Calculated properties

PBEsol (partly with r2SCAN force constants) + T-matrix and Boltzmann transport gives N at the O position in bixbyite indium oxide [Ia-3, #206] (charge 0, 1 unpaired e⁻, defect conc. 1E20/cm³) (remark: the same calculation in r2SCAN missed its lab check; leaves out scattering by the defect's spin or reorientation) a drop in κ_lat at T = 300 K of 7.4 % and an additional thermal resistivity at 300 K of 6.3 m K/kW. DLPNO-CCSD(T)/CBS//B3LYP-D4 plus ωB97M-V/SMD solvation with no outer waters and a literature proton hydration energy gives the reaction [ZrF(OH)3(H2O)2](aq) ⇌ [ZrF(OH)4(H2O)]⁻(aq) + H⁺(aq) (remark: the same calculation in ωB97M-V/SMD missed its lab check; the method's mean absolute error on like measurements is 4.4 log units) a −log₁₀ K_a (T = 25 °C) of 9.5. PBEsol predicts that perovskite SrTiO3 with 1 Sr replaced by La and 1 Ti by Al in a supercell of 4 formula units (lowest-energy configuration found, (110) film under 0% biaxial strain, space group P1) (remark: not checked against measurements; for one orientation of the dopants) has a min. optical phonon freq. at Γ (20 atoms/cell, no NAC) of 53 cm^-1 and a highest zone-centre optical phonon frequency in the 20-atom cell without LO-TO splitting of 814 cm^-1. PBEsol ΔSCF on r2SCAN+rVV10 geometries gives a surface Ta atom (bonded to 5 N, and to Cl of the adsorbate; 0.6 Å below the adsorbate-free surface's top heavy atom) beside reacted ClF3 (split into Cl (on Ta) and 3 × F (on Ta)) on bare cubic TaN(100), distorted (coverage 0.65 per nm²) (remark: its lab check passed, but had no case like this; the thin slab distorts; the surface is metastable, as it has a lower form; the slab is probably too thin, so it may be 0.4 eV off; other products may be lower) a Ta 4f7/2 chemical shift referenced to the substrate's own Ta 4f7/2 line of 0.08 eV.